Computed values

Ti5VC3 (C2/m, no. 12) / r²SCAN / magnetic moment 0.0 Bohr magnetons per atom
ZnFeCr4O8 (F222, no. 22) / r²SCAN+U (remark: the magnetic order is undecided) / magnetic moment 0.0 Bohr magnetons per atom
L12 NbRu3 / the RPA on formation and cohesion (on r²SCAN's orbitals) / random-phase-approximation (RPA) formation energy -0.15 eV atom⁻¹ / cohesive energy in the random-phase approximation 6.82 eV atom⁻¹
In8Ga7MoF32 (P-1, no. 2) / r²SCAN / shear modulus G 16 GPa / tensile modulus 40 GPa
CuSc2InS4 (P2/m, no. 10) / r²SCAN+rVV10 / density 4.10 g/cm^3 / signed distance to the hull of all other phases (positive above) 52 meV atom⁻¹ / E_coh 4.95 eV atom⁻¹
CoSn-type PtTl / r²SCAN-L / E_form -0.1 eV atom⁻¹
Sr2Si5N8 (Pmn2_1, no. 31) / r²SCAN+rVV10 / shear modulus G 98 GPa / tensile modulus 246 GPa
Pd5RhTe4 (P1, no. 1) / r²SCAN / density 8.96 g/cm^3 / signed distance to the hull of all other phases (positive above) 18 meV atom⁻¹ / E_coh 3.87 eV atom⁻¹ / DOS at the Fermi level 0.42 per eV per atom